Calculated properties

We ran r2SCAN on tetragonal HfP₂S₆ (P4₂/m) and found that its phonon free energy at 50 K is 50 meV/atom, its phonon free energy at 100 K is 46 meV/atom, its phonon free energy at 200 K is 32 meV/atom, its phonon free energy at 298 K is 8 meV/atom, its phonon free energy at 600 K is -104 meV/atom and its phonon free energy at 1000 K is -310 meV/atom.
When monoclinic Y₂Te₃ (C2/m) (absolute temperature 600 K) is calculated with r²SCAN+rVV10, the lattice contribution to the thermal conductivity is 1.6 W/(m·K), the lattice thermal conductivity κ_pure of isotopically pure material is 1.6 W/(m·K), the κ_L at 100 nm grain size is 1.2 W/(m·K), the thermal diffusivity α (lattice only) is 1.4 mm²/s, the C_V is 1.19 MJ/(m³ K) and the heat-capacity-weighted relative anharmonic linewidth (% of phonon frequency) is 2.4.
We ran PBEsol on HSE06 bands + SOC on holes in orthorhombic InAlN₂ (Pmc2₁) and found that its carrier drift mobility (300 K) is 43 cm²/Vs, its μ_w (300 K) is 110 cm²/Vs, its D(300 K) is 1.1 cm²/s, its τ_m(300 K) is 27 fs, its acoustic phonon contribution to resistivity (to the nearest 5%) is 25 and its m*_cond(300 K) is 1.1 m0.
We ran r²SCAN+rVV10 and r²SCAN on cubic K₃AuO (Pm-3m) and found that its vibrational frequency with the highest IR intensity is 264 1/cm, its intensity of the strongest infrared line is 932 km/mol, its ΣI_IR is 1463 km/mol and its highest polar longitudinal optical phonon frequency is 317 1/cm.
When holes in orthorhombic Sc₃TaO₇ (C222₁) is calculated with HSE06 + SOC, the Seebeck coefficient (1e+18 cm⁻³ doping, 900 K) is 783 μV K⁻¹, the Seebeck coefficient (1e+19 cm⁻³ doping, 900 K) is 585 μV K⁻¹, the Seebeck coefficient (1e+20 cm⁻³ doping, 900 K) is 387 μV K⁻¹ and the Seebeck coefficient (1e+21 cm⁻³ doping, 900 K) is 192 μV K⁻¹.
We ran r2SCAN on α-PbO2 (Pbcn) (at 300 K) and found that its lattice contribution to the thermal conductivity is 8.7 W/(m·K), its lattice thermal conductivity κ_pure of isotopically pure material is 8.7 W/(m·K), its κ_L at 100 nm grain size is 5.6 W/(m·K), its thermal diffusivity α (lattice only) is 3.5 mm²/s, its C_V is 2.47 MJ/(m³ K) and its heat-capacity-weighted relative anharmonic linewidth (% of phonon frequency) is 1.8.
We ran r²SCAN+rVV10 on MgZnTe2 (P-4m2) (at 300 K) and found that its a-axis lattice thermal conductivity of a single 100 nm grain is 5.3 W/(m·K), its lattice contribution to the thermal conductivity along b within one grain of size 100 nm is 5.3 W/(m·K) and its intragrain lattice thermal conductivity along c for a grain size of 100 nm is 4.2 W/(m·K).
We ran r2SCAN on orthorhombic LiLaGe₂ (Pnma) and found that its SC transition temperature (mu star = 0.10) is 0.00 K and its SC transition temperature (mu star = 0.16) is 0.00 K.